First-principles data

LDA gives rutile-type TiO2 with 2 substitutional Al on the Ti sublattice and 1 vacancy on the O sublattice per 8-formula-unit cell (lowest arrangement found, (100) film clamped to the lattice of RuO2, space group Cm, the ideal rutile cell's axes) (remark: not checked against measurements; functionals give different space groups) a lattice constant a of 4.430 angstrom, a b-axis lattice constant of 4.431 angstrom, a lattice parameter c of 3.078 angstrom, a volume per formula unit of 30.19 Å3 and a largest absolute difference between a cell angle and 90° of 1.7 deg.